DFT results

| crystal | space group | method | result |
|---|---|---|---|
| Hf5Ge3(10-12) slab | P63/mcm, No. 193 | r2SCAN meta-GGA | surface energy σ 1.86 J/m^2 |
| orthorhombic CaZrO3 | - | PBE0 | high-frequency dielectric constant 3.99; lowest Γ-point optical vibrational wavenumber 89 cm-1; highest zone-centre vibrational frequency including the LO shift 783 cm-1; mean infrared-active phonon frequency 133 cm-1 |